[transition-state theory on r2SCAN+rVV10] amorphous MoO3 with an OH density of 4.1 nm⁻², as a model of native Mo oxide, reaction SiMe2(NMe2)2 → SiC6H18N2(H)* (in which the surface's O-H bond parts, with what it took from the surface in brackets; SiMe2(NMe2)2 = bis(dimethylamino)dimethylsilane), 1.46 nm² cell, gas at 10 Pa (remark: this method missed its lab check on sticking probabilities; an electron probably moves on adsorption; no saddle was found; one patch of a glass that a learned potential made; the adsorbed molecule is an ion): log10 of the forward rate per site in s⁻¹, ignoring the reverse reaction (250 °C) = 4.3
[transition-state theory on optB88-vdW//r2SCAN+rVV10] bare TiN(100), reaction Ru(tmm)(CO)3 → Ru(tmm)(CO)2* + CO* (Ru(tmm)(CO)3 = tricarbonyl(trimethylenemethane)ruthenium) at a full inhibitor layer of 1-hexyne (bound by BuCCH → C6H9* + ½ H2; 5.6 per nm²), less one molecule per cell,, 1.78 nm² cell, gas at 10 Pa (remark: not checked against measurements; a higher saddle may lie on the way; no saddle was found; the products lie above the transition state; with estimated vibrations): log10 of the forward rate per site in s⁻¹, ignoring the reverse reaction (250 °C) = 1.2
[transition-state theory on optB88-vdW//r2SCAN+rVV10] clean Ru(0001), reaction HfI4 → HfI3* + I* at a full inhibitor layer of acetylacetone (enol) (bound by Hacac → C5H7O2* + ½ H2; 2.5 per nm²), 1.57 nm² cell, gas at 10 Pa (remark: not checked against measurements; from a constrained structure, not a true saddle; the inhibitors move aside, over an unknown barrier; with estimated vibrations): log10 of the forward rate per site in s⁻¹, ignoring the reverse reaction (250 °C) = 3.9
[transition-state theory on r2SCAN+rVV10] non-crystalline RuO2 skin on Ru(0001) carrying 3.8 OH groups per nm² (native oxide of ruthenium, modelled), reaction MoCl5 → MoCl4* + Cl* at a full inhibitor layer of bis(dimethylamino)dimethylsilane (bound by SiMe2(NMe2)2 + H* → SiC4H12N* + C2H7N; 1.9 per nm²), 1.57 nm² cell, gas at 10 Pa (remark: not checked against measurements; from a constrained structure, not a true saddle; one patch of a glass that a learned potential made; other bonds change too; the adsorbed precursor is ionized, so this holds only at about one per cell; with estimated vibrations): log10 of the forward rate per site in s⁻¹, ignoring the reverse reaction (400 °C) = 4.1
[transition-state theory on rev-vdW-DF2//r2SCAN+rVV10] clean Cu(111), reaction Mo(CO)6 → Mo(CO)5* + CO*, 0.88 nm² cell, gas at 10 Pa (remark: this method missed its lab check on sticking probabilities; no saddle was found): log10 of the forward rate per site in s⁻¹, ignoring the reverse reaction (250 °C) = 4.2
[transition-state theory on HSE06-D3(BJ)//r2SCAN+rVV10] β-Si3N4(0001) surface with OH and NH densities of 6.0 and 6.0 nm⁻², respectively, reaction O-H* + Mo(C6H6)2 → O-Mo(C6H6)(C6H6·H)*, 1.50 nm² cell, gas at 10 Pa (remark: r2SCAN+rVV10 missed its lab check on sticking probabilities; a lower path may exist; a structure isn't fully relaxed; the slab has a lower form): log10 of the forward rate per site in s⁻¹, ignoring the reverse reaction (250 °C) = -9.6
[transition-state theory on rev-vdW-DF2//r2SCAN+rVV10] Cu2O(100) with bridging OH at an areal density of 5.6/nm², standing in for copper's native oxide, reaction Mo(C6H6)2 → C12H11Mo* + H* (by C-H scission), 1.43 nm² cell, gas at 10 Pa (remark: this method missed its lab check on sticking probabilities; a lower path may exist; a structure isn't fully relaxed): log10 of the forward rate per site in s⁻¹, ignoring the reverse reaction (250 °C) = -6.8
[transition-state theory on rev-vdW-DF2//r2SCAN+rVV10] bare Mo(110), reaction Mo(cht)(CO)3 → Mo(cht)(CO)2* + CO* (Mo(cht)(CO)3 = tricarbonyl(cycloheptatriene)molybdenum) at a full inhibitor layer of acetylacetone (enol) (bound by Hacac → C5H7O2* + ½ H2; 3.3 per nm²), less one molecule per cell,, 1.54 nm² cell, gas at 10 Pa (remark: not checked against measurements; a higher saddle may lie on the way; no saddle was found; the products lie above the transition state; with estimated vibrations): log10 of the forward rate per site in s⁻¹, ignoring the reverse reaction (250 °C) = 3.8
[transition-state theory on rev-vdW-DF2//r2SCAN+rVV10] amorphous SiO2 film surface with an areal OH density of 4.1/nm², reaction O-H* + Mo(C6H6)2 → O-Mo(C6H6)(C6H6·H)*, 1.45 nm² cell, gas at 10 Pa (remark: this method missed its lab check on sticking probabilities; a lower path may exist; a structure isn't fully relaxed; one patch of a glass that a learned potential made; the slab has a lower form): log10 of the forward rate per site in s⁻¹, ignoring the reverse reaction (250 °C) = -0.3
[transition-state theory on r2SCAN+rVV10] clean Co(0001), reaction AlMe3 → AlMe2* + Me* (AlMe3 = trimethylaluminium), 0.84 nm² cell, gas at 10 Pa (remark: this method missed its lab check on sticking probabilities; a lower, reacted state exists; no saddle was found; the adsorbed molecule has a nearly broken bond): log10 of the forward rate per site in s⁻¹, ignoring the reverse reaction (250 °C) = 4.4
[transition-state theory on optB88-vdW//r2SCAN+rVV10] clean W(110), reaction MoOCl4 → MoOCl3* + Cl* at a full inhibitor layer of pyridine (bound by pyridine → C5H4N* + ½ H2; 4.7 per nm²), 1.48 nm² cell, gas at 10 Pa (remark: not checked against measurements; each molecule is taken to wait as the bound ion; the adsorbed precursor is ionized, so this holds only at about one per cell; the inhibitors move aside, over an unknown barrier; with estimated vibrations): log10 of the forward rate per site in s⁻¹, ignoring the reverse reaction (400 °C) = 2.6
[transition-state theory on r2SCAN+rVV10] clean Ta(110), reaction MoCl5 → MoCl4* + Cl*, 1.23 nm² cell, gas at 10 Pa (remark: this method missed its lab check on sticking probabilities; a lower, reacted state exists; no saddle was found; the path is probably at a poor site): log10 of the forward rate per site in s⁻¹, ignoring the reverse reaction (250 °C) = 4.1
[transition-state theory on optB88-vdW//r2SCAN+rVV10] amorphous HfO2 film surface with an areal OH density of 6.7/nm², reaction Hf(NMe2)4 → HfC8H24N4(H)* (in which the surface's O-H bond parts, with what it took from the surface in brackets; Hf(NMe2)4 = tetrakis(dimethylamido)hafnium) at a full inhibitor layer of 1,2,4-triazole (bound by triazole + OH* → C2H2N3* + H2O; 4.2 per nm²), less one molecule per cell,, 1.19 nm² cell, gas at 10 Pa (remark: not checked against measurements; one patch of a glass that a learned potential made; with estimated vibrations): log10 of the forward rate per site in s⁻¹, ignoring the reverse reaction (250 °C) = 4.1
[transition-state theory on r2SCAN+rVV10] clean TiSi2(001) with the C54 structure, reaction Ru(tmm)(CO)3 → Ru(tmm)(CO)2* + CO* (Ru(tmm)(CO)3 = tricarbonyl(trimethylenemethane)ruthenium) at a full inhibitor layer of 3-hexyne (bound by hexyne → C6H9* + H*; 2.6 per nm²), less one molecule per cell,, 1.57 nm² cell, gas at 10 Pa (remark: not checked against measurements; the slab has a lower form; with estimated vibrations): log10 of the forward rate per site in s⁻¹, ignoring the reverse reaction (250 °C) = 4.2
[transition-state theory on ωB97M-V//r2SCAN+rVV10] amorphous Al2O3 film surface with an areal OH density of 7.2/nm², reaction PCl3 → PCl2(HO)* + Cl* (in which its P-Cl bond parts, with what it took from the surface in brackets), 1.11 nm² cell, gas at 10 Pa (remark: r2SCAN+rVV10 missed its lab check on sticking probabilities; includes a surface proton's move; no saddle was found; one patch of a glass that a learned potential made; the slab has a lower form): log10 of the forward rate per site in s⁻¹, ignoring the reverse reaction (250 °C) = 4.3
[transition-state theory on optB88-vdW//r2SCAN+rVV10] AlN(0001), with NH2 on three in four of the top Al atoms and NH3 on the rest, reaction BuPO3H2 → PC4H10O3* + H* (BuPO3H2 = butylphosphonic acid), 1.00 nm² cell, gas at 10 Pa (remark: r2SCAN+rVV10 missed its lab check on sticking probabilities; no saddle was found; the polar slab has an unscreened field): log10 of the forward rate per site in s⁻¹, ignoring the reverse reaction (250 °C) = 4.3
[transition-state theory on r2SCAN+rVV10] bare Ir(111), reaction MoO2Cl2 → MoO2Cl* + Cl*, 1.02 nm² cell, gas at 10 Pa (remark: this method missed its lab check on sticking probabilities; a higher saddle may lie on the way; the adsorbed molecule has a nearly broken bond): log10 of the forward rate per site in s⁻¹, ignoring the reverse reaction (250 °C) = 4.2
[transition-state theory on ωB97M-V//r2SCAN+rVV10] amorphous InGaZnO4 film surface with an areal OH density of 6.9/nm², reaction MoO2Cl2 → MoO2Cl* + Cl*, 1.16 nm² cell, gas at 10 Pa (remark: r2SCAN+rVV10 missed its lab check on sticking probabilities; no saddle was found; one patch of a glass that a learned potential made; the adsorbed molecule has a nearly broken bond; the slab has a lower form): log10 of the forward rate per site in s⁻¹, ignoring the reverse reaction (250 °C) = 4.2